First-principles data

formula  symmetry  functional  energy of formation [eV/atom]
Y2Tl3SbS6  C2/m  r²SCAN+rVV10  -1.3
ordered W0.25Mo0.75  P2/m  r²SCAN  0.0
ScBaF6  R-3m  r²SCAN  -3.6
Tl11Cd2Rb5  Amm2  r²SCAN  -0.2
V11Ti2  R-3m  r²SCAN  0.1
Cu3Pd4V2  C2/m  r²SCAN  -0.2
Rh2Mg2Ge  P4/mbm  r²SCAN  -0.6
BaCaZn2Sn2  P-3m1  r²SCAN  -0.6
Ga2Mn3MoC2  P3m1  r²SCAN  -0.2
SrFeGe2  P21/m  r²SCAN  -0.3
GaIn2MgBa  I-4m2  r²SCAN  -0.4
BiSrS3  P212121  r²SCAN+rVV10  -1.2